Simulation summary

| formula | space group | system | functional | calculated band gap [eV] | lab value |
|---|---|---|---|---|---|
| wurtzite SiGe | P63mc | - | GW (G0W0 from PBE) | 0.9 | Si0.5Ge0.5 (alloy, amorphous): optical gap = 1.45 eV (film, hydrogenated a-Si,Ge:H, about 50 at.% Ge, glow discharge, Tauc plot) |
| antifluorite Rb2Se | - | +1.6% biaxial strain in the (110) plane | PBE | 1.7 | - |
| rhombohedral HfTiO4 | R-3m | - | PBEsol | 1.5 | HfTiO4 (orthorhombic, Pbcn): optical gap = 3.42 eV (film, as deposited, indirect allowed transition, XPS Hf:Ti 0.48:0.52, optical absorption) |
| trigonal Se | P3221 | - | PBE+D4 | 0.4 | band gap = 1.84 eV (gray, helical chains) |